Simulation summary

compound  system  theory  remark  negative base-10 logarithm of the acid dissociation constant at 25 °C
dissociation of aqueous [Co(HO$_{2}$)(H$_{2}$O)$_{5}$]²⁺ into [Co(O$_{2}$)(H$_{2}$O)$_{5}$]⁺ and H⁺  ligand, in any protonation state: peroxide  ωB97M-V/C-PCM//B3LYP-D4 with no outer waters and a literature proton hydration energy  the same calculation in ωB97M-V/SMD missed its lab check; a ligand is largely a radical, so the oxidation state is only formal  -7.9
aqueous equilibrium [Fe(C2H9N2)(OH)(H2O)4]³⁺ ⇌ [Fe(C2H8N2)(OH)(H2O)3]²⁺ + H2O + H⁺  ligand, in any protonation state: ethylenediamine  r2SCAN-D4/SMD//B3LYP-D4 with no outer waters and a literature proton hydration energy  the same calculation in ωB97M-V/SMD missed its lab check; the method's mean absolute error on like measurements is 4.0 log units  -1.4
reaction [Co(H$_{2}$O$_{2}$)(O$_{2}$)(H$_{2}$O)$_{4}$]⁺(aq) ⇌ [Co(HO$_{2}$)(O$_{2}$)(H$_{2}$O)$_{4}$](aq) + H⁺(aq)  ligand, in any protonation state: peroxide  LC-ωPBE-D3(BJ)/SMD//B3LYP-D4 with no outer waters and a literature proton hydration energy  the same calculation in ωB97M-V/SMD missed its lab check; the method's mean absolute error on like measurements is 4.1 log units; a ligand is largely a radical, so the oxidation state is only formal  7.0
dissociation of HNO$_{2}$ into H⁺ and NO$_{2}$⁻ in aqueous solution  ligand, in any protonation state: nitrite  ωB97M-V/C-PCM//B3LYP-D4 with no outer waters and a literature proton hydration energy  the same calculation in ωB97M-V/SMD missed its lab check  3.3